Task: estimate the harmonic transition-state theory on RPBE//rev-vdW-DF2 result for the reaction Ru(CH2CHCH2)2(cod)* → Ru(CH2CHCH2)(cod)* + CH2CHCH2* on Ru(0001) precovered with 7.5 CO per nm² (1.59 nm² cell, cod: 1,5-cyclooctadiene) (remark: the barrier may be too high, as the path starts above the reactants' lowest state; the saddle has no imaginary mode on a rigid slab; a lower path may have been missed; any barrier to entering the layer is left out; the saddle is mainly another motion than the bond's breaking; may be too fast, as any rise to the separated fragments isn't counted).
Answer: log10 of the reaction probability per collision from the gas (300 °C, if the layer doesn't block it) -19.9

Task: estimate the harmonic transition-state theory on r2SCAN+rVV10//rev-vdW-DF2 result for the reaction CH3CH(CH3)OH* → CH3CH(CH2)OH* + H* on Mo(110) precovered with 1.7 PhEt per nm² (1.75 nm² cell, PhEt: ethylbenzene) (remark: the same calculation in rev-vdW-DF2 missed its lab check on clean surfaces' barriers; the search may have missed a lower arrangement of the layer; any barrier to entering the layer is left out; may be too fast, as any rise to the separated fragments isn't counted).
Answer: log10 of the reaction probability per collision from the gas (300 °C, if the layer doesn't block it) -2.0

Task: estimate the harmonic transition-state theory on RPBE//rev-vdW-DF2 result for the reaction Rh(cod)(Cp)* → Rh(cod)* + (Cp)* on Rh(211) precovered with 7.3 CO per nm² (1.78 nm² cell, cod: 1,5-cyclooctadiene) (remark: may be too fast, as any rise to the separated fragments isn't counted).
Answer: log10 of the reaction probability per collision from the gas (300 °C, if the layer doesn't block it) -29.8

Q: What does harmonic transition-state theory on r2SCAN+rVV10//rev-vdW-DF2 give for the reaction Ir(EtCp)(chd)* → Ir(chd)* + (EtCp)* on Ir(211) precovered with 5.5 H per nm² (1.82 nm² cell, chd: 1,3-cyclohexadiene) (remark: the same calculation in rev-vdW-DF2 missed its lab check on clean surfaces' barriers; may be too fast, as any rise to the separated fragments isn't counted)?
A: The log10 of the reaction probability per collision from the gas (300 °C, if the layer doesn't block it) is 0.0.